Simulation summary

According to r2SCAN+rVV10, the etch step (*O)2SiF2 + H(g) → (*O)SiHF2 + *O• (H• breaking the Si-O back bond, from the Si side; once the site has reacted with 1 HF) on α-cristobalite SiO2(101) with 4.9 single silanols per nm² (1.63 nm² cell) has a Si-H distance of the newly formed bond in the product of 1.46 Å. At the r2SCAN+rVV10 level, the etch step (*Si)GeHF2 + H2O(g) → *SiH + GeHF2(OH)(g) (H2O breaking the last Ge-Si back bond) on Si(111), with one H on each top Si atom (1.15 nm² cell) shows a Si-H distance of the newly formed bond in the product of 1.50 Å. At the r2SCAN+rVV10 level, the etch step (*Si)SiF3 + HF(g) → *SiH + SiF4(g) (HF breaking the last Si-Si back bond; once the site has reacted with 2 HF) on Si0.5Ge0.5(100)-(2×1):H (one H per dimer atom) (initial-state bond distances at the Si site: 1.58, 1.59 and 1.59 Å to F, 2.33 Å to another Si, with the 2.33 Å bond breaking, surface cell of 1.22 nm²) (remark: may include the relief of strain in an etched pit; one random arrangement of the alloy) shows a product Si-H bond length (new bond) of 1.49 Å.